First-principles data

At the PBEsol level, interstitial O at the Σ5(310)[001] STGB in CsCl-type RuAl (1.18 solute atoms per nm²) (remark: not checked against measurements) shows an E_seg (best site, relative to the matching site in bulk RuAl, negative if bound) of -1.73 eV.